First-principles data

[r2SCAN+U] La2FeGeO6 (P-1, #2): bulk over shear modulus = 2.74, longitudinal sound speed = 5.96 km/s, transverse sound speed = 2.95 km/s, mean sound speed = 3.32 km/s, Debye temperature = 430 K, minimum lattice thermal conductivity = 1.3 W/(m K)
[r²SCAN] LaY11 (P6/mmm, #191) (remark: metallic, and in good metals electrons carry most of the heat): bulk over shear modulus = 1.72, longitudinal sound speed = 3.80 km/s, transverse sound speed = 2.17 km/s, mean sound speed = 2.42 km/s, Debye temperature = 222 K, minimum lattice thermal conductivity = 0.43 W/(m K)
[r²SCAN] BaPd2In5 (Immm) (remark: metallic, and in good metals electrons carry most of the heat): bulk over shear modulus = 1.98, longitudinal sound speed = 3.62 km/s, transverse sound speed = 1.99 km/s, mean sound speed = 2.22 km/s, Debye temperature = 227 K, minimum lattice thermal conductivity = 0.50 W/(m K)
[r2SCAN+rVV10] B2 europium monoselenide: bulk over shear modulus = 2.52, longitudinal sound speed = 3.31 km/s, transverse sound speed = 1.68 km/s, mean sound speed = 1.89 km/s, Debye temperature = 191 K, minimum lattice thermal conductivity = 0.43 W/(m K); vs observed: EuSe (NaCl type, Fm-3m): Debye temperature 232 K (from elastic constants)
[r2SCAN+rVV10] CuTiPS5 (P-1, #2): bulk over shear modulus = 1.82, longitudinal sound speed = 3.82 km/s, transverse sound speed = 2.15 km/s, mean sound speed = 2.39 km/s, Debye temperature = 259 K, minimum lattice thermal conductivity = 0.60 W/(m K)
[r²SCAN] Ba4Zn3Ga5 (P-6m2, #187) (remark: metallic, and in good metals electrons carry most of the heat): bulk over shear modulus = 1.97, longitudinal sound speed = 3.49 km/s, transverse sound speed = 1.92 km/s, mean sound speed = 2.14 km/s, Debye temperature = 208 K, minimum lattice thermal conductivity = 0.44 W/(m K)
[r²SCAN] Ca2IrCu3Ge4 (P-4m2, #115) (remark: metallic, and in good metals electrons carry most of the heat): bulk over shear modulus = 3.00, longitudinal sound speed = 4.44 km/s, transverse sound speed = 2.13 km/s, mean sound speed = 2.40 km/s, Debye temperature = 276 K, minimum lattice thermal conductivity = 0.72 W/(m K)
[r²SCAN] Bi2InNbO7 (Imma): bulk over shear modulus = 2.25, longitudinal sound speed = 5.61 km/s, transverse sound speed = 2.96 km/s, mean sound speed = 3.31 km/s, Debye temperature = 411 K, minimum lattice thermal conductivity = 1.1 W/(m K)